DFT results

1. Hf diffusion along the Σ11 (113)[1-10] symmetric tilt grain boundary in fcc Ir: GGA-PBEsol (remark: the same calculation in r2SCAN missed its lab check) segregation energy from its most stable site in bulk Ir (negative if bound) -0.34 eV
2. interfacial diffusion of Nb along the Ti-terminated Ir(111)–TiN(111) coincidence boundary, matched at 16:13 surface cells, rotated by 13.9°, TiN strained by 0.8% and 0.8%: r²SCAN (remark: this method missed its lab check; an idealized interface; metastable, as the host can rebuild around the defect) segregation energy from its most stable site in bulk Ir (negative if bound) 0.19 eV